{"compound": "orthorhombic BaAgSi (barium silver silicide)", "space_group": "No. 71", "method": "HISS", "theoretical E_gap [eV]": 0.00}
{"compound": "tetragonal CsKPdH2 (cesium potassium palladium hydride)", "space_group": "No. 107", "system": "(110) surface plane, 6.0 Å thick film", "method": "DFT-LDA", "ionization potential (IP) [eV]": 2.83}
{"compound": "monoclinic Zn2Cd3MgTe2Se4", "space_group": "No. 8", "method": "HSE", "theoretical E_gap [eV]": 1.73}
{"compound": "half-Heusler PtTiGe", "space_group": "No. 216", "system": "Mg_Pt, sublattice concentration 1/8", "method": "r²SCAN", "cell spin magnetic moment [μB]": 2, "largest local magnetic moment (spin contribution) [μB]": 0.485}